First-principles data

r2SCAN+rVV10 run on RaSbO₂At in #63 finished: At 6p electron count per atom (filled states) = 5.7, At 6p-band center vs. VBM (occupied states) = -1.34 eV
r2SCAN+rVV10 run on C₁₀H₄N₂S₂ in #2 finished: S 3p electron count per atom (filled states) = 3.7, S 3p-band center vs. VBM (occupied states) = -4.11 eV
r2SCAN run on TiRh2Zn in Fm-3m finished: Ti 3d electron count per atom (filled states) = 2.8, occupied Ti 3d band center relative to the Fermi level = -2.89 eV, Rh 4d electron count per atom (filled states) = 8.5, occupied Rh 4d band center relative to the Fermi level = -3.12 eV, Zn 3d electron count per atom (filled states) = 10, occupied Zn 3d band center relative to the Fermi level = -7.31 eV
r2SCAN run on La₃Zn₈Ga₃ in #12 finished: Ga 4s electron count per atom (filled states) = 1.4, occupied Ga 4s band center relative to the Fermi level = -6.37 eV, Ga 4p electron count per atom (filled states) = 2.9, occupied Ga 4p band center relative to the Fermi level = -2.35 eV
r2SCAN run on Ca₂LaRuO₆ in #2 finished: O 2p electron count per atom (filled states) = 5.0, O 2p-band center vs. VBM (occupied states) = -2.53 eV
r2SCAN run on Zr₃Ti₂Pt₃ in #193 finished: Zr 4d electron count per atom (filled states) = 3.0, occupied Zr 4d band center relative to the Fermi level = -2.21 eV, Ti 3d electron count per atom (filled states) = 2.9, occupied Ti 3d band center relative to the Fermi level = -1.79 eV, Pt 5d electron count per atom (filled states) = 8.8, occupied Pt 5d band center relative to the Fermi level = -4.21 eV
r2SCAN+rVV10 run on K2PtTeS in Imm2 finished: K 3p electron count per atom (filled states) = 6.0, K 3p-band center vs. VBM (occupied states) = -14.13 eV, Pt 5d electron count per atom (filled states) = 8.9, Pt 5d-band center vs. VBM (occupied states) = -2.50 eV, Te 5s electron count per atom (filled states) = 1.8, Te 5s-band center vs. VBM (occupied states) = -10.98 eV
r2SCAN+rVV10 run on KY₂I₇ in #65 finished: K 3p electron count per atom (filled states) = 6.0, K 3p-band center vs. VBM (occupied states) = -14.13 eV, Y 4d electron count per atom (filled states) = 1.8, I 5p electron count per atom (filled states) = 5.4, I 5p-band center vs. VBM (occupied states) = -1.93 eV
r2SCAN run on Nb₆CoAl in #200 finished: Nb 4d electron count per atom (filled states) = 4.3, occupied Nb 4d band center relative to the Fermi level = -2.05 eV, Co 3d electron count per atom (filled states) = 7.7, occupied Co 3d band center relative to the Fermi level = -2.21 eV, Al 3p electron count per atom (filled states) = 2.2, occupied Al 3p band center relative to the Fermi level = -2.69 eV
r2SCAN+rVV10 run on C₄H₇N₅O in #2 finished: C 2p electron count per atom (filled states) = 2.2, C 2p-band center vs. VBM (occupied states) = -6.20 eV, H 1s electron count per atom (filled states) = 0.5, H 1s-band center vs. VBM (occupied states) = -6.88 eV, O 2p electron count per atom (filled states) = 4.6, O 2p-band center vs. VBM (occupied states) = -4.12 eV
r2SCAN run on durangite (NaAl(AsO₄)F) finished: Al 3p electron count per atom (filled states) = 0.6, Al 3p-band center vs. VBM (occupied states) = -4.86 eV, As 4s electron count per atom (filled states) = 0.5, As 4s-band center vs. VBM (occupied states) = -8.62 eV, As 4p electron count per atom (filled states) = 1.2, As 4p-band center vs. VBM (occupied states) = -4.75 eV
r2SCAN+U run on Rb₂TlNiF₆ in #148 finished: Ni 3d electron count per atom (filled states) = 8.1, Ni 3d-band center vs. VBM (occupied states) = -2.88 eV, F 2p electron count per atom (filled states) = 5.7, F 2p-band center vs. VBM (occupied states) = -3.90 eV